DFT results

L12 TiPd3 in Pm-3m, V substituting for Ti, 1 in 8; HSE (remark: doubtful: it includes the strain energy of another functional's geometry); substitution energy: 0.54 eV
ZnMoO4 in P2/c, #13, Mg on the Zn site, 1 in 8; MS-B86bl (remark: doubtful: it includes the strain energy of another functional's geometry); substitution energy: -3.23 eV